Calculated properties

## 2H-WTe<sub>2</sub>, Se<sub>W</sub> defect, 25% Se doping
rev-vdW-DF2 results
theoretical gap between filled and empty levels: 0.000 eV

## La<sub>2</sub>NiCuO<sub>6</sub> [R-3]
HSE06 results
remark: doubtful: it includes the strain energy of another functional's geometry
formation energy: -2.1 eV/atom

## Zr<sub>2</sub>TaGe<sub>6</sub> [C222]
HSE06 results
theoretical band gap: 0.0 eV

## Ca<sub>2</sub>PN<sub>3</sub> [Cmce], (001) face, slab thickness = 11.2 Å
TM results
ionization potential: 4.1 eV

## KGaSe<sub>2</sub> [C2/c], (001) face, slab thickness = 16.1 Å
r2SCAN results
surface energy: 0.3 J/m2

## Ca<sub>3</sub>CuIn<sub>3</sub>Si<sub>2</sub> [P-62m], (10-10) face, slab thickness = 6.2 Å
r2SCAN results
surface energy: 1.0 J/m2

## Zr5Se8 [R-3m]
r2SCAN results
volume: 24 Å³/atom

## Co2NiCu3Al6 [P1]
r2SCAN results
density of states within about 0.4 eV of the Fermi level: 0.301 states/eV per atom
spin polarisation near the Fermi level: -11.95 %
largest spin moment on one atom: 0.764 μB

## Sc<sub>3</sub>SiSe [P2<sub>1</sub>/m], (100) face, slab thickness = 14.9 Å
HSE12 results
density of states within about 0.2 eV of the Fermi level: 0.373 states/eV per atom

## Au<sub>2</sub>CuAgIn<sub>4</sub>Te<sub>8</sub> [Amm2]
PBEsol+D3(BJ) results
remark: doubtful: it includes the strain energy of another functional's geometry
formation energy: -0.1 eV/atom

## ordered Hf<sub>0.5</sub>Zr<sub>0.5</sub>TaSe<sub>4</sub> [C2/m], freestanding sheet, 1-layer
optB88-vdW results
theoretical band gap: 0.0 eV

## MoSSe [R3m], sheet, 2 layers
HSE06+D3 results
cleavage energy: 0.4 J/m2

## MnHgC<sub>4</sub>N<sub>4</sub>Se<sub>4</sub> [P1]
PBEsol results
remark: doubtful: it relaxed to a cell whose proportions differ from the given one's by over 8%
largest spin moment on one atom: 3.852 μB

## Heusler MnFe2Al [Fm-3m], Pt substituting for Al, 12.5% Pt
optB86b-vdW results
remark: not the ground state
density of states within about 0.4 eV of the Fermi level: 1.091 states/eV per atom
spin polarisation near the Fermi level: 58.58 %
net spin moment of the cell: 18.41 μB
largest spin moment on one atom: 2.197 μB

## ordered Ba<sub>0.25</sub>Sr<sub>0.75</sub>O [Amm2]
optPBE-vdW results
theoretical band gap: 2.1 eV

## CaMgCu [P21/c], Sn substituting for Mg, 1 in 8
r2SCAN results
density of states within about 0.4 eV of the Fermi level: 0.504 states/eV per atom

## ordered Hf<sub>0.5</sub>Ti<sub>0.5</sub>SeTe [Cm], freestanding sheet, 2-layer-thick film
HSE06+D3(BJ) results
theoretical band gap: 0.0 eV

## Ni3V2O8 [Cmce], F substituting for O (site 2 of 3), 1 in 16
AM05+U results
net spin moment of the cell: 13 μB
largest spin moment on one atom: 1.776 μB

## ordered Hf<sub>0.5</sub>Ti<sub>0.5</sub>GeO<sub>4</sub> [Imm2], neutral V<sub>O</sub> defect (site 2 of 4), 24-atom cell, chemical potentials of the pure elements
LDA results
remark: doubtful: it includes the strain energy of another functional's geometry
formation energy: 4.8 eV

## ordered CdS<sub>0.2</sub>Se<sub>0.2</sub>Te<sub>0.6</sub> [Cm], (010) face, slab thickness = 8.9 Å
PET-OMat-S (machine-learned potential) results
surface energy: 0.2 J/m2

## Cs<sub>2</sub>HfCl<sub>4</sub>Br<sub>2</sub> [C2/m]
HSE06 results
lattice constant a: 13.07 Å
lattice constant b: 7.540 Å
lattice constant c: 6.419 Å
density: 3.917 g/cm³
mean distance to the nearest neighbour: 2.779 Å
β of the conventional cell: 88.88 °

## Ag6Al5 [Cm]
r²SCAN+D4 results
density of states within about 0.4 eV of the Fermi level: 0.300 states/eV per atom

## RbCaH2F [P4/mmm], Cs substituting for Rb, 1 in 6
r2SCAN results
theoretical widest gap near the Fermi level: 3.546 eV
theoretical gap between filled and empty levels: 3.546 eV

## Ca<sub>2</sub>ZrSnP<sub>3</sub>N [Pm]
PBEsol results
formation energy: -0.8 eV/atom